compound & case & method & calculated band gap (at the transition state) [eV] \\
\hline
polar Pca2₁ phase of Hf0.5Zr0.5O2 with 3.12 cat.% La and 3.12 cat.% Ta & zero stress, single Hf15Zr15LaTaO64 SQS, homogeneous polarization switching via Pbcm, O ions crossing the cation planes & HSE06 on r2SCAN+rVV10 geometries & 5.3 \\
wurtzite Al0.83Sc0.17N with La on 12.5% of the cation sites & stress-free, one quasi-random Al34Sc8La6N48 cell, uniform polarization reversal through the layered hexagonal structure & HSE06 on r2SCAN+rVV10 geometries & 2.7 \\